Calculated properties

Q: What does r2SCAN give for Ti in the Cu matrix?
A: The SF energy of the undoped metal is 51.1 mJ/m² and the volume change per solute atom is 5.16 Å³.